Computed values

compound; symmetry; system; method; remark; result
intermetallic YPdAl; Pnma, no. 62; neutral native aluminum interstitial, 24-atom supercell, elemental reference states; TM; doubtful: it includes the strain energy of another functional's geometry; defect formation enthalpy ΔHf 1.78 eV
nickel oxide Ni5O8; C2/m, no. 12; (100) surface plane, 13.5 Å thick film; r2SCAN+rVV10; not the ground state; largest on-site spin moment 1.560 μB
Lu2CCl2; R-3m; sheet, 2 layers; TM; -; IP 5.68 eV
In7GaSe8; Cm; -; HSE12s+SOC; -; average electron effective mass 0.13 mₑ
La2NBi; P4/nmm; (100) surface, 4.8 Å film; hybrid DFT (HSE06); -; calculated lowest direct band-gap energy E_dir 1.133 eV
intermetallic Hf2RuZn; P4/mmm, no. 123; neutral hafnium monovacancy, 32-atom supercell; DFT (PBEsol); -; density of states within about 0.4 eV of the Fermi energy 0.519 states/eV per atom
pyrite-type PdN2; Pa-3, no. 205; zirconium substitutional on palladium, site fraction 1/16; DFT (r2SCAN); doubtful; substitution energy E_sub -2.42 eV
ordered AlAs0.5Sb0.5; R-3m, no. 166; tellurium substitutional on antimony, site fraction 1/13; AM05; doubtful: it includes the strain energy of another functional's geometry; substitution energy E_sub -0.47 eV
intermetallic Y3Cu2Ga7; C2/m, no. 12; zinc substitutional on gallium (7-fold site), site fraction 1/21; DFT (r2SCAN); -; "cell parameter a 9.383 Å; cell length b 5.407 Å; c lattice constant 8.937 Å; ⟨dNN⟩ (dopant site, 7-fold coordination) 2.624 Å; volumetric strain based on volume per atom -0.098 %"
BaPb3Ti2Nb2O12; I4mm; -; MACE-MPA-0 (machine-learned potential); -; "G_Hill 51.99 GPa; Young's modulus E in the Hill approximation 131.7 GPa; max. Γ phonon freq. (computed cell) 604.8 cm⁻¹; ΔE_mix vs. P4/mmm Pb2TiNbO6 and P4/mmm Ba2TiNbO6 -11.35 meV atom⁻¹; Hill-averaged Poisson ratio 0.267; polycrystalline longitudinal sound velocity 4.678 km/s"
intermetallic MgZrRhAl; F-43m, no. 216; cadmium substitutional on aluminum, site fraction 1/8; PBEsol+D3(BJ)-ATM; -; substitution energy E_sub 1.19 eV
Ti4SiN2; Cmcm, no. 63; oxygen substitutional on nitrogen, site fraction 1/12; r2SCAN+D3(BJ); -; substitution energy E_sub -1.38 eV
Sn2Si5; C2/m; (100) surface, 16.4 Å film, hydrogen-capped; hybrid DFT (HSE06); -; conduction band minimum below the vacuum level 3.84 eV
CrKS2O8; P-3, no. 147; vanadium substitutional on sulfur, site fraction 1/6; HISS; -; "calculated maximum gap around the Fermi energy 4.067 eV; calculated gap between the highest occupied and lowest unoccupied levels 1.528 eV; total magnetic moment per cell 8 μB; largest on-site spin moment 2.451 μB"
intermetallic TiPtAu (110); I4mm, no. 107; 9.4 Å thick film; DFT (r2SCAN); -; surface energy 1.53 J/m^2
TlI3; Pnma; -; WC; -; calculated band gap 1.70 eV
GeSi3C3Sn (010); Amm2, no. 38; 10.3 Å thick film; HISS; -; calculated band gap 0.00 eV
Cu2GeS3; Cm, no. 8; ruthenium substitutional on germanium, site fraction 1/5; r2SCAN+D3(BJ)-ATM; -; density of states within about 0.4 eV of the Fermi energy 0.171 states/eV per atom
intermetallic FePt2Zn (110); P4/mmm, no. 123; 9.8 Å thick film; hybrid DFT (HSE06); -; "density of states within about 0.2 eV of the Fermi energy 0.294 states/eV per atom; spin polarization near the Fermi level -31.79 %; largest on-site spin moment 3.705 μB"
plutonium telluride PuTe2; P4/nmm, no. 129; -; OFR2; -; "density of states within about 0.2 eV of the Fermi energy 1.462 states/eV per atom; spin polarization near the Fermi level 90.12 %; largest on-site spin moment 5.113 μB"
Zn4Cd2S2TeSe3; Cm, no. 8; -; Stillinger-Weber (force field); -; "G_Hill 35.47 GPa; Young's modulus E in the Hill approximation 91.11 GPa; max. Γ phonon freq. (computed cell) 421.3 cm⁻¹; ΔE_mix vs. P3m1 CdZn2STe2 and P3m1 CdZn2SSe2 7.872 meV atom⁻¹; Hill-averaged Poisson ratio 0.284; polycrystalline longitudinal sound velocity 4.769 km/s"
calcium platinum zinc phosphide Ca2Pt7ZnP3; I-4m2, no. 119; neutral phosphorus monovacancy (4-fold site), 26-atom supercell; rev-vdW-DF2; -; density of states within about 0.4 eV of the Fermi energy 0.348 states/eV per atom
Heusler GaMnCo2; Fm-3m, no. 225; magnesium substitutional on cobalt, site fraction 1/16; DFT (PBEsol); -; "density of states within about 0.4 eV of the Fermi energy 0.698 states/eV per atom; spin polarization near the Fermi level 50.19 %; total magnetic moment per cell 32.09 μB; largest on-site spin moment 2.678 μB"
AlIn2NP2 (010); Imm2, no. 44; 9.8 Å thick film; mTASK; -; IP 4.38 eV